Computed values

[HSE03] Sc₃Mn₂PdGe₃(010) surface in Amm2, No. 38, 22.5 Å film (remark: not the ground state; doubtful: it includes the strain energy of another functional's geometry): surface energy per unit area = 1.64 J/m²
[BEEF-vdW] CaLaAsSe in R3m, (11-20) surface, 6.4 Å film: conduction band minimum below the vacuum level = 3.35 eV